At the one-shot HSE06 on r²SCAN+rVV10 orbitals and geometries level, an unsupported (111) nanosheet comprising 5 cationic layers of orthorhombic Pca21-HfO₂ (polar along c, F⁻ addition (positive face) paired with O-to-F exchange (negative face), 2 of each per cell, in-plane area 45 Å²) (remark: not checked against measurements) shows an energy of the crystal that it was cut from relative to the bulk monoclinic (P21/c) phase of 71.9 meV per cation and a change in ionisation energy from the bare film (from the bulk band edge, mean of both faces) of -0.90 eV.

According to LDA on r²SCAN+rVV10 geometries, free-standing ZrO₂(111) (cubic P-43m parent phase, thickness of 5 cation layers) (each face with 2 O exchanged for NH per 45 Å²) (remark: not checked against measurements) has an energy of the crystal that it was cut from relative to the bulk monoclinic (P21/c) phase of 65.1 meV per cation.

At the r²SCAN+rVV10 level, an unsupported (111) nanosheet comprising 5 cationic layers of orthorhombic Pca21-Hf₀.₅Zr₀.₅O₂ ([001] polar axis, Hf and Zr on alternating atomic planes, HF adsorbed on both surfaces at 4 per 45 Å² each) (remark: not checked against measurements) shows an energy of the crystal that it was cut from relative to the bulk monoclinic (P21/c) phase of 38.7 meV per cation.